Computed values

We ran r2SCAN on an O atom (bonded to 1 In and 3 Zn at 1.92 to 2.09 Å) in amorphous In-Zn-O with In:Zn = 1:5 (melt-quench model no. 1, without defects) (remark: such values missed their lab check; a learned potential made the glass) and found that its nuclear quadrupole coupling constant C_Q of ¹⁷O is 2.05 MHz and its EFG tensor asymmetry is 0.81. We ran HSE06 on r2SCAN geometries on an O atom (bonded to 1 In, 2 Ga and 1 Zn; 2.83 Å from the defect) at an O vacancy holding one H (charge -1; as H on metal; the missing O was bonded to 2 In, 1 Ga and 1 Zn; nearest metals In at 1.9 Å, Ga at 1.9 Å, Zn at 2.0 Å, In at 2.7 Å and Ga at 3.6 Å) in InGaZnO4 (amorphous, quench rate = 270 K/ps) (remark: such values missed their lab check; a learned potential made the glass; it may ionize in a larger cell; metals trap two of the electrons, and in HSE06 such forms are almost never as stable as charge +1) and found that its nuclear quadrupole coupling constant C_Q of ¹⁷O is 2.06 MHz. We ran r2SCAN on an O atom (bonded to 2 In and 2 Zn; 3.37 Å from the defect) at interstitial H (charge -1; as H on metal; nearest metals Ga at 1.8 Å, In at 2.1 Å, Zn at 2.6 Å, Zn at 2.7 Å and In at 3.0 Å) in amorphous In-Ga-Zn-O (In:Ga:Zn = 2:1:1) (remark: such values missed their lab check; a learned potential made the glass; usually not the lowest form at this charge) and found that its nuclear quadrupole coupling constant C_Q of ¹⁷O is 2.26 MHz and its EFG tensor asymmetry is 0.71. When an O atom (bonded to 2 In and 1 Ga; 2.75 Å from the defect) at interstitial H (charge -1; as H on metal; nearest metals In at 1.7 Å, In at 3.1 Å, In at 3.2 Å, Ga at 3.4 Å and Ga at 3.5 Å) in amorphous In-Ga-Zn-O (In:Ga:Zn = 2:2:1) is calculated with HSE06 on r2SCAN geometries (remark: such values missed their lab check; a learned potential made the glass; usually not the lowest form at this charge; includes a lasting rearrangement of the glass), the nuclear quadrupole coupling constant C_Q of ¹⁷O is 3.19 MHz. We ran HSE06 on r2SCAN geometries on an O atom (bonded to 1 In, 1 Ga and 1 Zn; 3.03 Å from the defect) at an O vacancy holding one H (charge -1; as H on metal; the missing O was bonded to 3 In and 1 Zn; nearest metals In at 2.2 Å, In at 2.2 Å, Zn at 2.3 Å, In at 2.3 Å and Ga at 3.2 Å) in amorphous In-Ga-Zn-O (In:Ga:Zn = 4:2:3) (remark: such values missed their lab check; a learned potential made the glass; it may ionize in a larger cell; metals trap two of the electrons, and in HSE06 such forms are almost never as stable as charge +1) and found that its nuclear quadrupole coupling constant C_Q of ¹⁷O is 5.08 MHz. We ran LAK on r2SCAN geometries on an O atom (bonded to 4 In; to 3 In without the defect; 2.70 Å from the defect) at an O vacancy (charge +2; the missing O was bonded to 4 In; nearest metals In at 2.1 Å, In at 2.2 Å, In at 2.4 Å, In at 2.8 Å and In at 3.6 Å) in amorphous In-Zn oxide (In:Zn = 5:1) (remark: such values missed their lab check; a learned potential made the glass) and found that its nuclear quadrupole coupling constant C_Q of ¹⁷O is 3.85 MHz. When an O atom (bonded to 3 In; 3.86 Å from the defect) at an O vacancy holding one H (charge +1; as H on metal; the missing O was bonded to 3 In and 1 Zn; nearest metals In at 2.0 Å, In at 2.4 Å, In at 2.5 Å, Zn at 2.9 Å and In at 3.4 Å) in amorphous In-Ga-Zn-O (In:Ga:Zn = 5:1:3) is calculated with LAK on r2SCAN geometries (remark: such values missed their lab check; a learned potential made the glass; the structure isn't a minimum in HSE06), the nuclear quadrupole coupling constant C_Q of ¹⁷O is 5.85 MHz. We ran r2SCAN on an O atom (bonded to 1 In, 2 Ga and 1 Zn; 2.88 Å from the defect) at an O vacancy holding one H (charge +1; as H on metal; the missing O was bonded to 1 In, 2 Ga and 1 Zn; nearest metals Ga at 1.8 Å, Ga at 2.1 Å, In at 2.2 Å, Zn at 2.4 Å and Zn at 3.6 Å) in amorphous In-Ga-Zn-O (In:Ga:Zn = 1:2:1) (remark: such values missed their lab check; a learned potential made the glass) and found that its nuclear quadrupole coupling constant C_Q of ¹⁷O is 2.12 MHz and its EFG tensor asymmetry is 0.45. We ran r2SCAN on an O atom (bonded to 3 In and 1 Ga; 3.99 Å from the defect) at interstitial H (charge -1; as a hydroxyl; nearest metals In at 2.4 Å, In at 2.5 Å, In at 2.8 Å, In at 2.9 Å and In at 2.9 Å) in amorphous In-Ga-Zn-O (In:Ga:Zn = 4:1:1) (remark: such values missed their lab check; a learned potential made the glass; it may ionize in a larger cell; metals trap two of the electrons, and in HSE06 such forms are almost never as stable as charge +1; includes a lasting rearrangement of the glass) and found that its nuclear quadrupole coupling constant C_Q of ¹⁷O is 2.21 MHz and its EFG tensor asymmetry is 0.63. We ran r2SCAN on an O atom (bonded to 1 Ga and 3 Zn; 3.99 Å from the defect) at an O vacancy holding one H (charge +1; as H on metal; the missing O was bonded to 1 In and 2 Ga; nearest metals Ga at 1.8 Å, In at 2.1 Å, Ga at 2.8 Å, Ga at 3.2 Å and Ga at 3.2 Å) in amorphous In-Ga-Zn-O (In:Ga:Zn = 1:3:2) (remark: such values missed their lab check; a learned potential made the glass) and found that its nuclear quadrupole coupling constant C_Q of ¹⁷O is 3.02 MHz and its EFG tensor asymmetry is 0.33. When an O atom (bonded to 2 In and 2 Zn; 3.46 Å from the defect) at interstitial H (charge +1; as a hydroxyl; nearest metals Zn at 2.6 Å, Ga at 2.7 Å, Zn at 2.8 Å, Zn at 2.8 Å and In at 2.9 Å) in amorphous In-Ga-Zn-O (In:Ga:Zn = 5:1:6) is calculated with LAK on r2SCAN geometries (remark: such values missed their lab check; a learned potential made the glass; the sign means little, as η is near 1), the nuclear quadrupole coupling constant C_Q of ¹⁷O is -1.51 MHz. When an O atom (bonded to 2 Ga and 1 Zn; 3.88 Å from the defect) at an O vacancy holding one H (charge -1; as H on metal; the missing O was bonded to 2 In and 2 Ga; nearest metals In at 2.0 Å, In at 2.3 Å, Ga at 2.3 Å, Ga at 2.3 Å and In at 2.9 Å) in amorphous In-Ga-Zn oxide (In:Ga:Zn = 3:2:1) is calculated with r2SCAN (remark: such values missed their lab check; a learned potential made the glass; it may ionize in a larger cell; metals trap two of the electrons, and in HSE06 such forms are almost never as stable as charge +1), the nuclear quadrupole coupling constant C_Q of ¹⁷O is 3.83 MHz and the EFG tensor asymmetry is 0.63.